Calculations on SrCaMo2O8 in I-4 with PBEsol yield a volume of 13.6 Å³ per atom.